Calculated properties

Within rev-vdW-DF2, HCO adsorbed on F-precovered Mo(110) with 7.1 F atoms per nm² (1.12 nm² cell) (remark: the layer rearranges into a higher form than its reference, and a lower one may exist) is found to have a minimum bond length from adsorbed-species carbon to surface molybdenum of 2.18 angstrom, a minimum bond length from adsorbed-species oxygen to surface molybdenum of 2.10 angstrom, a length of the C–H bond in the adsorbed state of 1.10 angstrom and a length of the C–O bond in the adsorbed state of 1.40 angstrom.